DFT results

[hybrid DFT (HSE06)] HgCdO2 in C2/m: hole Fermi surface complexity factor (HSE06) = 3.2, minimum effective mass of holes over all directions at the HSE06 level = 0.83 m0, HSE06 hole effective mass along the heaviest direction = 6.33 m0, min[E_VB1(k) − E_VB2(k)] for the top two valence bands near the VBM (HSE06) = 0.13 eV, assured HSE06 complexity factor for holes = 1.8, assured DOS mass md* for holes from HSE06 = 1.73 m0
[hybrid DFT (HSE06)] Hg3SbBr2Cl in Pm, carriers: both: hole Fermi surface complexity factor (HSE06) = 3.9, assured HSE06 complexity factor for holes = 3.9, min[E_VB1(k) − E_VB2(k)] for the top two valence bands near the VBM (HSE06) = 0.56 eV, averaged effective mass of the heavier carrier type with the HSE06 hybrid functional = 0.237 m0